Computed values

| Compound | Space group | Case | Method | Minimum In–S interatomic distance in charge state 0 [Å] | off-centre displacement of the In atom at charge 0 [Å] | Minimum In–S interatomic distance in charge state -1 [Å] | off-centre displacement of the In atom at charge -1 [Å] | Minimum In–S interatomic distance in charge state -2 [Å] | off-centre displacement of the In atom at charge -2 [Å] |
|---|---|---|---|---|---|---|---|---|---|
| 3R-moly disulfide | R3m, No. 160 | indium atom occupying a molybdenum lattice site (InMo) | hybrid DFT (HSE06) | 2.56 | 0.02 | 2.54 | 0.03 | 2.53 | 0.02 |